DFT results

When PtCaGe [Imm2] is calculated with HSEsol, the calculated band gap is 0.00 eV.

When BaSrSn2S6 [Amm2] is calculated with r²SCAN, the calculated band gap is 0.42 eV.

We ran PBEsol+DMFT on CsCl-type CoSi [Pm-3m] (-2.25% biaxial strain in the (001) plane, other dimensions held) and found that its calculated band gap is 0.00 eV.

When CuTiB [P-3m1] (lattice fixed to that of TiAuB) is calculated with HISS, the calculated band gap is 0.00 eV.